r²SCAN predicts that CoBaF6 (R-3m) has a largest spin moment on one atom of 3.474 μB.
SevenNet-l3i5 (machine-learned potential) gives AlCu5Ni2Pt2 (C2) (remark: without LO-TO splitting) a highest zone-center phonon of 307 cm⁻¹.
r²SCAN predicts that an Au atom occupying a Pt lattice site (AuPt) (next to 8 Co and 4 Pt) in Pt5Co4 (I4/mmm) (1/15 substitution) has a substitution energy of 0.6 eV.
HSE predicts that neutral Al on the Ga site (AlGa) (site 2 of 5) in AlGa7Sb8 (Pmm2) (supercell of 32 atoms) has a computed widest gap near the Fermi level of 0.885 eV and a computed gap between filled and empty levels of 0.885 eV.
GGA-PBEsol predicts that the (110) surface plane of Al3Cu4W (P4/mmm) (3.9 Å thick layer) has a surface energy of 1.5 J/m².
GLLB-SC gives Zn3BeS4 (P-43m) an electron effective mass of 0.25 electron masses.
r²SCAN predicts that the (110) surface plane of NbP2 (C2/m) (9.0 Å thick layer) has a mean distance to the nearest neighbour of 2.420 Å, a distance between the film's outermost nuclei of 8.204 Å and a shortest distance between two atoms of 2.157 Å.
TPSS predicts that P substituting for N (site 1 of 4) in ScAlN2 (C2/m) (1 in 16) (remark: doubtful: it includes the strain energy of another functional's geometry) has a substitution energy of 3.9 eV.